First-principles data

Compound	Space group	Method	K0 [GPa]
Zr4CrAlN2	P-6m2	MACE-MPA-0 (machine-learned potential)	94
SrAg2Sn3	P6/mmm	PET-OMat-S (machine-learned potential)	47